Simulation summary

Al₂Lu in Fd3̄m, aluminum-site vacancy; r2SCAN + dilute-defect thermodynamics with r2SCAN vibrations (remark: this method missed its lab check on diffusion in compounds); base-10 logarithm of the equilibrium number of defects per lattice site at 400 °C in the stoichiometric compound -11.9; log10 of the equilibrium defect concentration per lattice site at 400 °C with 0.2 at.% excess Al -14.9; log10 of the equilibrium defect concentration per lattice site at 400 °C with 0.2 at.% excess Lu -8.9
Al₃Hf in I4/mmm, hafnium-on-aluminum antisite, site with mult. 2, site symm. 4/mmm, Al3Ti-type (D0_22) structure; r2SCAN + dilute-defect thermodynamics with r2SCAN vibrations (remark: not checked against measurements); base-10 logarithm of the equilibrium number of defects per lattice site at 400 °C in the stoichiometric compound -8.1; log10 of the equilibrium defect concentration per lattice site at 400 °C with 0.2 at.% excess Al -21.1; log10 of the equilibrium defect concentration per lattice site at 400 °C with 0.2 at.% excess Hf -2.7